First-principles data

pašavaite (Pd3Pb2Te2), neutral B_{i}, 28 atoms per supercell
functional: HSEsol
N(E) within ~0.4 eV of EF: 0.266 states/eV per atom

TbAl2 in Fd-3m, Y substituting for Tb, 25% Y
functional: DFT (LDA)
N(E) within ~0.4 eV of EF: 2.431 states/eV per atom
near-EF spin polarization: -79.30 %
total spin magnetic moment of the cell: 18.25 Bohr magnetons
largest atomic spin magnetic moment: 5.931 Bohr magnetons

Ba2F5 in Ibam, Cl_{F} (site 2 of 3), dopant: Cl, 10%
functional: hybrid DFT (HSE06)
N(E) within ~0.4 eV of EF: 0.214 states/eV per atom

ZrTiI5Br in Cm
functional: PBEsol+SOC
N(E) within ~0.4 eV of EF: 0.548 states/eV per atom
maximum magnitude of the site-projected orbital moment: 0.040 Bohr magnetons